Task: estimate the r²SCAN result for Cs2Li2TiO4 in P-1.
Answer: crystal density 4.24 g/cm³, signed distance to the hull of all other phases (positive above) -14 meV/atom and cohesive energy 4.71 eV/atom

Q: What does r²SCAN+rVV10 give for Cu<sub>7</sub>Si in #187?
A: The B<sub>0</sub> is 174 GPa.

Task: estimate the r²SCAN result for the (171) surface of Hf2CuSi4 in Cmcm.
Answer: work function Φ 4.5 eV

Task: estimate the RPBE result for the (100) surface of ZrNi4Sn in F-43m.
Answer: E<sub>ads</sub>(Cl) from RPBE -1.91 eV, RPBE E<sub>ad</sub>(OH) -1.45 eV and ΔE(*Cl) − ΔE(*OH) (GGA-RPBE) -0.46 eV

Q: What does r²SCAN give for Co5Ir4 in I4/mmm?
A: The largest atomic magnetic moment is 1.95 Bohr magnetons, the J<sub>s</sub> is 1.04 T, the magnitude of the spin polarization at the Fermi level is 30 % and the energy of the lowest non-ferromagnetic order relative to the ferromagnetic state is 9 meV per magnetic atom.

Q: What does r²SCAN give for HgZn<sub>3</sub>Te<sub>4</sub> (103) in #121?
A: The surface energy per unit area is 0.4 J/m2.

Q: What does r²SCAN+rVV10 give for Y2CSe in R-3m?
A: The ΔE<sub>f</sub> is -1.4 eV/atom.

Q: What does r²SCAN give for Mg<sub>8</sub>IrPd<sub>40</sub>Sb<sub>7</sub> in #139?
A: The B<sub>0</sub> is 141 GPa.